| Formula | Space group | Case | Functional | Remark | Result |
|---|---|---|---|---|---|
| InGa3N4 | Pmm2 | at 16 GPa | GFN1-xTB (tight binding) | - | volume per atom 12.2 Å³ per atom |
| AuCoIn₄ | P4/mmm | - | GGA-PBEsol | without LO-TO splitting | highest phonon wavenumber at q = 0 (without LO–TO splitting) 197 cm⁻¹ |
| CsI₃K₂ | P3̄m1 | - | r²SCAN | - | volume per atom 49.0 Å³ per atom |
| AgNiTe | F4̄3m | same cell size and shape as NiCuTe | r²SCAN | - | density of states within about 0.2 eV of the Fermi energy 0.472 states/eV per atom; mean Fermi velocity ⟨vF⟩ 6.657 10⁵ m/s; maximum local spin moment 0.000 μB; direction-averaged ωp 5.899 eV; direction-averaged ρλ 9.825 10⁻¹⁶ Ω m² |